Simulation summary

formula  symmetry  case  functional  mean atomic volume [Å³/atom]
InLuMg2Y2  No. 164  +0.75% biaxial strain in the (0001) plane  BLYP  27.6